amorphous InGaZnO4 (cooled at 270 K/ps), Ga atom (bonded to 4 O; 2.34 Å from the defect) at interstitial H (charge +1; as a hydroxyl; nearest metals Ga at 2.3 Å, Ga at 2.5 Å, In at 3.2 Å, Ga at 3.4 Å and In at 3.5 Å) by LAK on r2SCAN geometries (remark: such values missed their lab check; a learned potential made the glass; includes a lasting rearrangement of the glass) → C_Q (e²qQ/h) of ⁷¹Ga 16.2 MHz